DFT results

compound	space group	case	method	remark	result
the aqueous cleavage of the Hf-O bond of Hf(OH)3-OHf(OH)3 (a cluster model of HfO2) by HF	-	2 further explicit waters, etchant at 1 mol/L, a path on which the metal first binds the new group	PBE0-D3(BJ)/SMD//B3LYP-D4	this method missed its lab check; the metal has fewer neighbors than in many solids, so may react far more easily than its film; the metal may hold too few waters; ωB97M-V's barriers on metals are below measured ones; forms with a further bridge, which can be much lower, were left out	effective activation Gibbs energy at 25 °C (maximum rise above the lowest preceding minimum, reactants included) 44.3 kJ/mol; log10 of the per-bond transition state theory rate in s⁻¹ at 25 °C in 1 M etchant 5.0
ordered Hf0.5Zr0.5O2	Pc	N_O-Al_Hf, polar orthorhombic phase, Hf and Zr in alternate (001) planes, charge -1, spin 1/2, on the O site with 2 Hf and 1 Zr at a mean 2.11 Å, about C1 symmetry, nucleus: O with 1 Hf at 2.02 Å and 2 Zr at 2.02 to 2.12 Å, 2.9 Å from the atom with the most spin	r2SCAN on HSE06 geometries	this charge is never the stable one; in a test radical the isotropic part was over 25% off the all-electron value	isotropic hyperfine interaction with the oxygen-17 nucleus -8.06 MHz; axial component of the ¹⁷O hyperfine tensor, (A∥ − A_iso)/2 -2.98 MHz
GaP (gallium phosphide)	-	N_P-Cd_Ga, charge -1, C3v symmetry, local vibrational mode: the highest of 2, 2-fold degenerate	r2SCAN	-	mode kinetic energy fraction on the defect N 0.92; fraction of the mode's kinetic energy on a Ga atom 1.99 Å from the defect's N atom (largest fraction among 3 such atoms) 0.02; 2nd highest kinetic energy distribution (KED) fraction among the 3 gallium atoms 1.99 Å from the defect's nitrogen 0.02; mode KE fraction on one Ga at 1.99 Å from defect N (3rd highest of 3 values) 0.02
theta-alumina	-	H_i-H_i, charge +1, spin 1/2, about C1 symmetry, nucleus: Al with 6 O at 1.85 to 2.01 Å, 3.99 Å from the atom with the most spin	HSE06	this charge is never the stable one; the isotropic part lacks core polarization	smallest-magnitude principal value of the ²⁷Al hyperfine tensor 16.1 MHz; principal ²⁷Al hyperfine coupling of second-largest magnitude 16.1 MHz; principal ²⁷Al hyperfine coupling of largest magnitude 20.2 MHz
3C-silicon carbide	F-43m	V_C-P_Si, 3C polytype, charge +2, spin 1/2, about C3v symmetry, nucleus: Si with 4 C at 1.88 to 1.89 Å, 4.43 Å from the atom with the most spin, mean of 3 alike	r2SCAN on HSE06 geometries	the isotropic part lacks core polarization	²⁹Si isotropic hyperfine coupling constant -5.84 MHz; ²⁹Si dipolar hyperfine coupling T (A∥ = a_iso + 2T) -0.46 MHz
AlN (aluminum nitride)	-	Sr_Al, charge 0, spin 1/2, about Cs symmetry, nucleus: Al with 4 N at 1.87 to 1.90 Å, 4.48 Å from the atom with the most spin, mean of 2 alike	PBEsol on HSE06 geometries	-	aluminum-27 nuclear quadrupole coupling eQV_zz/h -2.52 MHz; spin density integrated over the atom's Voronoi cell 0.005 electrons
amorphous In-Ga oxide (In:Ga = 3:1)	-	In atom (bonded to 5 O; to 6 O without the defect; 2.72 Å from the defect) at interstitial H (charge -1; as a hydroxyl; nearest metals Ga at 2.3 Å, In at 2.7 Å, In at 2.8 Å, In at 2.9 Å and In at 3.1 Å)	HSE06 on r2SCAN geometries	such values missed their lab check, which had only other elements; a learned potential made the glass; metals trap two of the electrons, and in HSE06 such forms are almost never as stable as charge +1; includes a lasting rearrangement of the glass	C_Q(¹¹⁵In) 240 MHz
pristine MgO(100)	-	Cl atom (in Cl3Si; bonded to Si, and to Mg of the surface; Cl-Si 2.19 Å, Cl-surface Mg 2.67 Å; one of 2 alike) of the adsorbed product of the step Si2Cl6 → SiCl3* + SiCl3* (SiCl3 = trichlorosilyl), adsorbed at a surface density of 0.71 × 10¹⁴ per cm²	r2SCAN+rVV10	the product may have lower forms	height h above the top non-H atom of the adsorbate-free slab 2.7 Å